Simulation summary

| crystal | system | theory | remark | result |
|---|---|---|---|---|
| BP (F-43m) with Si on 3.12% of the B sites (1.3×10²¹ cm⁻³) | periodic array of neutral dopants, at the undoped r2SCAN lattice, no spin-orbit coupling | HSE06 on r2SCAN geometries | not checked against measurements | band velocity relative to the undoped band's (corrected for the array's band folding, at the Fermi surface) 0.99; spectral weight kept by the unfolded band (at the Fermi surface) 95 %; share of the band on Si (at the Fermi surface) 4.0 %; share of the band on the replaced atom before doping (at the Fermi surface) 1.2 % |
| cubic ZnS (F-43m) doped with Cl on 6.25% of the S sites (1.6×10²¹ cm⁻³) | periodically repeated neutral dopants, lattice constants fixed at the undoped r2SCAN values, no SOC | TASK on r2SCAN geometries | not checked against measurements | band velocity relative to the undoped band's (corrected for the array's band folding, at the Fermi surface) 1.05; spectral weight kept by the unfolded band (at the Fermi surface) 73 %; share of the band on Cl (at the Fermi surface) 5.6 %; share of the band on the replaced atom before doping (at the Fermi surface) 3.2 % |